We ran r²SCAN on a neutral Cl vacancy (V_{Cl}) (site 3 of 3) in KMnCl3 in P-1 (30-atom cell) (remark: doubtful: the run may have ended in a false, metastable or unconverged electronic or spin state) and found that its avg. 1NN radial relaxation around the defect (+ outward, − inward) is 0.437 Å and its maximum host-atom displacement Δr_max is 0.452 Å.

We ran r²SCAN on Sb4SeTe5 (100) in Imm2 (6.5 Å film) and found that its mean distance to the closest neighbouring atom is 2.879 Å, its slab thickness between the outermost nuclei is 5.656 Å and its minimum atomic pair distance r_min is 2.572 Å.

When ZrIn2Al in I4/mmm is calculated with PET-OMat-S (machine-learned potential), the elastic constant C44 is 57.09 GPa, the Poisson's ratio (Voigt–Reuss–Hill average) is 0.216, the longitudinal acoustic velocity (polycrystalline average) is 4.847 km s⁻¹, the aggregate shear-wave velocity VS is 2.916 km s⁻¹ and the θD from the mean sound velocity is 347.9 K.

We ran r²SCAN+rVV10 on As2OS2 in P1 and found that its formation energy is -0.54 eV/atom.